Simulation summary

## Ti4P2IBr in P-6m2, 2:2 superlattice
DFT (LDA) results
electronic density of states near the Fermi level (within about 0.4 eV): 0.651 states/eV per atom

## RuPtNi2Si2Ge2 in P1, 2:2 superlattice
revPBE results
electronic density of states near the Fermi level (within about 0.4 eV): 0.330 states/eV per atom

## TaNbS2Te2 in P3m1
DFT (LDA) results
remark: doubtful: the average over energy may be far from the value at the Fermi level itself, and can even change the other way
electronic density of states near the Fermi level (within about 0.4 eV): 0.749 states/eV per atom

## TaNbC2 in P-6m2
DFT (PBE) results
electronic density of states near the Fermi level (within about 0.4 eV): 0.763 states/eV per atom